First-principles data

We ran hybrid DFT (HSE06) on a (010) slab of SnGe3 (Imm2, no. 44) (d_slab = 6.8 Å, hydrogen termination) and found that its IP is 4.68 eV.